{"formula": "cation-codoped polar orthorhombic HfO2 containing Al (6.25% of cation sites) and Nb (6.25% of cation sites)", "case": "(001) film at -2% biaxial strain, one quasi-random Hf28Al2Nb2O64 cell, single domain, axis 1 the long one and 3 along the polarization as counted from fluorite", "xc": "r2SCAN", "remark": "not checked against measurements", "d33,f along the film normal [pm/V]": -1.57}
{"formula": "α-MoSi2", "sg": "I4/mmm", "case": "(100) top surface, current in that plane and perpendicular to [010], single crystal with fully diffuse surfaces", "xc": "r²SCAN + a Boltzmann size-effect model", "remark": "not checked against measurements; its bulk resistivity comes from a calculation that missed its lab check", "295 K resistivity of a 5 nm-thick film [μΩ·cm]": 21.1, "295 K resistivity of a 10 nm-thick film [μΩ·cm]": 18.0, "295 K resistivity of a 20 nm-thick film [μΩ·cm]": 15.7}
{"formula": "Cu2O(100) with a bridging OH density of 5.6 nm⁻², as a model of the native oxide on Cu", "case": "reaction HfI4 → HfI3* + I* (with one of the surface's OH pulled off it and onto the Hf in the product's settled form), 1.43 nm² cell", "xc": "optB88-vdW//r²SCAN+rVV10", "remark": "r2SCAN+rVV10 missed its lab check on barriers; a lower path may exist; the saddle covers only part of the step", "apparent activation energy relative to the separated reactants [eV]": -1.30}
{"formula": "gas-phase reaction S(OiPr)2 → SH(OiPr) + Me2CO", "xc": "ωB97M-V//PBE0-D3(BJ)", "remark": "not checked against measurements", "ΔH^‡(298 K), single step [kJ/mol]": 227.2, "Gibbs free energy of activation at 298 K and 1 bar (one step) [kJ/mol]": 226, "Gibbs free energy of activation at 500 K and 1 bar (one step) [kJ/mol]": 225, "Gibbs free energy of activation at 700 K and 1 bar (one step) [kJ/mol]": 224}
{"formula": "Ag", "sg": "Fm-3m", "case": "Li on Ag's site at the intrinsic stacking fault on (111), relative to its site in the bulk", "xc": "r²SCAN (VASP)", "remark": "not checked against measurements", "site energy at 1.2 Å from the fault center (hexagonal stacking) [eV]": -0.005, "relative energy of the site with local cubic stacking at a distance of 3.6 Å from the middle of the fault [eV]": 0.001, "relative energy of the site with local cubic stacking at a distance of 5.9 Å from the middle of the fault [eV]": 0.001, "relative energy of the site with local cubic stacking at a distance of 10.7 Å from the middle of the fault [eV]": 0.000}
{"formula": "InGaZnO4 (amorphous, low density, 5.53 g/cm³)", "case": "O atom (bonded to 2 Ga and 1 Zn; 3.15 Å from the defect) at an O vacancy holding one H (charge +1; as H on metal; the missing O was bonded to 1 In, 2 Ga and 1 Zn; nearest metals Ga at 1.7 Å, In at 2.5 Å, Ga at 2.6 Å, Zn at 2.7 Å and Ga at 3.4 Å)", "xc": "HSE06 on r²SCAN geometries", "remark": "such values missed their lab check; a learned potential made the glass", "¹⁷O C_Q [MHz]": 5.36}
{"formula": "aluminum-doped monoclinic HfO2 (P21/c) with a dopant cation fraction of 6.25%, compensating oxygen vacancies at a site fraction of 1.56% and the dopants filling neighboring cation planes one by one along the polar phase's c direction", "case": "stress-free, Hf30Al2O63 cell", "xc": "HSE06", "remark": "not checked against measurements", "one third of the trace of the optical dielectric tensor": 4.17}
{"formula": "4H-SiC", "case": "substitutional Be impurity at the C site, 4H polytype, quasi-cubic (k) C site, charge +4, Be relaxed off the site, like an interstitial beside a vacancy, no free-carrier scattering, 1e20 defects/cm³, averaged over directions", "xc": "r²SCAN + T-matrix and Boltzmann transport", "remark": "this method missed its lab check on dopants that give free carriers; the defect's scattering is probably a little low", "lattice thermal conductivity reduction at 300 K [%]": 56, "increase in inverse thermal conductivity at 300 K [m K/kW]": 2.9}
{"formula": "the reaction Ti(N(CH3)2)(Cp)* → Ti(Cp)* + N(CH3)2* on Si/Ti-terminated C54-TiSi2(131) (axes a < b < c)", "xc": "optB88-vdW//rev-vdW-DF2", "remark": "this method puts whole depositions too far uphill", "reaction energy relative to isolated adsorbed species, without coadsorbate interactions [eV]": 0.87}
{"formula": "Ni on Se's site in free-standing monolayer 2H-WSe2", "xc": "r²SCAN+rVV10", "remark": "such values missed their lab check", "acceptor ionization energy (0/-) [eV]": 1.60, "(0/-) charge transition level below the CBM [eV]": 0.10, "(0/-1) charge transition level relative to the vacuum level [eV]": -3.74}
{"formula": "TiN", "sg": "Fm-3m, cubic", "case": "fluorine on a nitrogen site at a coherent twin boundary on (111) passing through the cation plane", "xc": "r2SCAN", "fluorine Bader net charge at the nearest site to the fault plane [e]": -0.89, "d_NN(F), site closest to fault plane [Å]": 2.238, "Bader charge on F in the bulk-like region far from the fault [e]": -0.90, "shortest interatomic distance to F at a site far from the fault [Å]": 2.31, "defect relaxation volume away from the fault, in the bulk-like region [Å^3]": 4.3}
{"formula": "LiRuGa2", "sg": "Fm-3m, cubic", "xc": "PBEsol", "remark": "not checked against measurements", "ballistic conductance per unit area across the (001) plane [×10¹⁵ S/m²]": 0.873, "ballistic conductance per unit area across the (110) plane [×10¹⁵ S/m²]": 0.867, "ballistic conductance per unit area across the (111) plane [×10¹⁵ S/m²]": 0.861, "mean ballistic G/A, averaged over all planes [×10¹⁵ S/m²]": 0.870}